HSE06 gives an O vacancy in the interfacial region of orthorhombic HfO2(100) on amorphous Al2O3 (at a depth of 3.9 Å in amorphous Al2O3 from interface 2, 3-fold coordinated by Al) (remark: one site in one model; a metastable level; this method missed its lab check; includes rebonding) a vertical level above valence band of orthorhombic HfO2 (charge +1 to 0) of 5.42 eV, a relaxation energy after the vertical transition (charge +1 to 0) of 1.96 eV, a vertical level above valence band of orthorhombic HfO2 (charge 0 to +1) of 1.63 eV, a relaxation energy after the vertical transition (charge 0 to +1) of 1.84 eV and a mass-weighted displacement ΔQ between the charge states (+1/0) of 5.6 amu^½ Å.